DFT results

amorphous Fe65Co14Ga11Ta10 by r2SCAN (remark: a learned potential made the glass) => density 9.192 g/cm^3, average coordination number Z 12.625, mean nearest-neighbour bond distance 2.628 Å, formation energy 0.054 eV/atom